Task: estimate the rev-vdW-DF2 result for atomically adsorbed iodine on the Si termination of tetragonal WSi$_{2}$(112) after preadsorption of 14.5 Si atoms per nm² (cell cross-section 1.24 nm^2) (remark: the search may have missed a lower arrangement of the layer).
Answer: net atoms-in-molecules (AIM) charge of the adsorbate -0.45 e, adsorption-induced work function change -0.01 eV and upper end of the adsorbate's harmonic vibrational spectrum 130 cm⁻¹

Task: estimate the rev-vdW-DF2 result for SiH$_{3}$CH$_{3}$ on Ni/Si-terminated NiSi(111) with preadsorbed Cp (1.9 nm⁻²) (cell cross-section 1.54 nm^2) (remark: an adsorbed state may be short-lived).
Answer: net atoms-in-molecules (AIM) charge of the adsorbate -0.03 e, adsorption-induced work function change 0.16 eV and upper end of the adsorbate's harmonic vibrational spectrum 3020 cm⁻¹

Task: estimate the r2SCAN+rVV10 result for CF4 adsorbed on bare Cu(100) (coverage 0.99 per nm², intact).
Answer: net QTAIM charge of the adsorbate -0.05 e and work function change upon adsorption -0.13 eV

Task: estimate the rev-vdW-DF2 result for Al(CH3CH(CH2)CH3)(dmap) adsorbed on Al-terminated NiAl(100) (dmap: 1-dimethylamino-2-propoxide).
Answer: net atoms-in-molecules (AIM) charge of the adsorbate -0.72 e, adsorbate-induced work function change, one adsorbate per 1.49 nm² -0.79 eV and upper end of the adsorbate's harmonic vibrational spectrum 3022 cm⁻¹

Task: estimate the r2SCAN+rVV10 result for AlEt3 adsorbed on bare hexagonal La2O3(0001) (molecular adsorption, coverage 0.83 nm⁻²).
Answer: net QTAIM charge of the adsorbate 0.00 e and vacuum level shift ΔE$_{vac}$ due to adsorption 0.44 eV

Task: estimate the rev-vdW-DF2 result for CoCl$_{2}$ on Al/Co-terminated CoAl(110) in the presence of preadsorbed CH$_{3}$CH(CH$_{2}$)CH$_{3}$ (3.3 × 10¹⁴ cm⁻²) (cell cross-section 0.91 nm^2).
Answer: net atoms-in-molecules (AIM) charge of the adsorbate -1.02 e, adsorption-induced work function change 0.77 eV and upper end of the adsorbate's harmonic vibrational spectrum 369 cm⁻¹

Q: What does rev-vdW-DF2 give for atomic F adsorbed on Ru/Si-terminated CsCl-type RuSi(110) precovered with 12.3 F per nm² (0.97 nm² cell) (remark: the surface itself rearranges; the layer rearranges into a lower form than its reference; the layer has a lower arrangement that the search missed; may include a further rebuilding of the surface)?
A: The net atoms-in-molecules (AIM) charge of the adsorbate is -0.82 e, the adsorption-induced work function change is 0.15 eV and the upper end of the adsorbate's harmonic vibrational spectrum is 545 cm⁻¹.

Task: estimate the rev-vdW-DF2 result for Ru(CH2CHCHCH2)(CO)3 adsorbed on Ru(0001) precovered with 10.1 H per nm² (1.59 nm² cell) (remark: a ligand is bound by another atom than usual; the search may have missed a lower arrangement of the layer).
Answer: net atoms-in-molecules (AIM) charge of the adsorbate -0.92 e, adsorption-induced work function change -0.29 eV and upper end of the adsorbate's harmonic vibrational spectrum 3113 cm⁻¹

Task: estimate the r2SCAN+rVV10 result for NF$_{3}$ on clean InP(110) (molecular adsorption, coverage 0.68 nm⁻²) (remark: at best metastable, as a reacted form is lower in r2SCAN+rVV10).
Answer: net QTAIM charge of the adsorbate -0.02 e and vacuum level shift ΔE$_{vac}$ due to adsorption -0.12 eV

Q: What does rev-vdW-DF2 give for SiH$_{3}$Cl(ads) on Mo$_{3}$Si(110) (Si-term., 3.7 PF$_{3}$/nm² preadsorbed) (cell cross-section 1.35 nm^2) (remark: the layer rearranges into a higher form than its reference, and a lower one may exist)?
A: The net atoms-in-molecules (AIM) charge of the adsorbate is -0.33 e, the adsorption-induced work function change is 0.00 eV and the upper end of the adsorbate's harmonic vibrational spectrum is 2169 cm⁻¹.

Q: What does rev-vdW-DF2 give for Al(C$_{2}$H$_{5}$)$_{3}$ on Al/Sc-terminated Al$_{3}$Sc(111) in the presence of preadsorbed C$_{2}$H$_{5}$ (5.2 × 10¹⁴ cm⁻²) (cell cross-section 1.16 nm^2)?
A: The net atoms-in-molecules (AIM) charge of the adsorbate is 0.00 e, the adsorption-induced work function change is 0.23 eV and the upper end of the adsorbate's harmonic vibrational spectrum is 2980 cm⁻¹.

Task: estimate the r2SCAN+rVV10 result for CoCp2 adsorbed on AlN(0001), with NH2 on three in four of the top Al atoms and NH3 on the rest (molecular adsorption, coverage 1.00 nm⁻²) (remark: the slab has an unscreened polarization field).
Answer: net QTAIM charge of the adsorbate -0.02 e, vacuum level shift ΔE$_{vac}$ due to adsorption 0.26 eV and magnitude of the net Hirshfeld spin moment on the adsorbate 1.00 μB

Q: What does rev-vdW-DF2 give for H2O adsorbed on Ir(111) precovered with 1.9 (MeCp) per nm² (1.61 nm² cell)?
A: The net atoms-in-molecules (AIM) charge of the adsorbate is -0.06 e, the adsorption-induced work function change is 0.27 eV and the upper end of the adsorbate's harmonic vibrational spectrum is 3630 cm⁻¹.

Q: What does r2SCAN+rVV10 give for octafluorocyclobutane adsorbed on bare Pd(111) (coverage 0.95 per nm², intact)?
A: The net QTAIM charge of the adsorbate is -0.08 e and the work function change upon adsorption is -0.23 eV.

Task: estimate the r2SCAN+rVV10 result for adsorbed PH$_{3}$ on bare Au(111) (molecular adsorption, coverage 0.86 nm⁻²) (remark: the real surface's reconstruction is left out).
Answer: net QTAIM charge of the adsorbate 0.35 e and work function change upon adsorption -0.83 eV

Task: estimate the r2SCAN+rVV10 result for Si$_{2}$H$_{6}$ on a GaN(0001) slab with OH on three out of four top Ga atoms and H$_{2}$O on the others (molecular adsorption, coverage 0.95 nm⁻²) (remark: the slab has an unscreened polarization field; the surface is metastable, as it has a lower form; some Bader basins are ill defined).
Answer: net QTAIM charge of the adsorbate 0.01 e